{"compound": "a-In–Ga–Zn–O with cation ratio In:Ga:Zn = 4:1:1", "system": "O atom (neighbours Ga at 1.88 Å (which has 4 O), In at 2.20 Å (5 O), In at 2.22 Å (6 O), In at 2.32 Å (6 O)), non-defective cell, melt-quench realization 7, spectrum broadened by 1 eV, photon energies calibrated using the experimental ZnO peak", "method": "LAK with a full core hole on r²SCAN geometries", "remark": "not checked against measurements; a learned potential made the glass", "peak cross-section of the O K-edge absorption (1st of 3 peaks) [Mb]": 1.22, "peak cross-section of the O K-edge absorption (2nd of 3 peaks) [Mb]": 0.87, "peak cross-section of the O K-edge absorption (3rd of 3 peaks) [Mb]": 0.66}
{"compound": "amorphous In-Zn oxide (In:Zn = 1:2)", "system": "O atom (neighbours In at 2.04 Å (which has 5 O), Zn at 2.07 Å (5 O), In at 2.09 Å (6 O)), defect-free, quenched sample 1, 1 eV broadening, energy scale calibrated to ZnO's measured peak", "method": "r²SCAN with half a core hole", "remark": "not checked against measurements; a learned potential made the glass", "peak cross-section of the O K-edge absorption (1st of 4 peaks) [Mb]": 0.86, "peak cross-section of the O K-edge absorption (2nd of 4 peaks) [Mb]": 0.82, "peak cross-section of the O K-edge absorption (3rd of 4 peaks) [Mb]": 0.83, "peak cross-section of the O K-edge absorption (4th of 4 peaks) [Mb]": 0.75}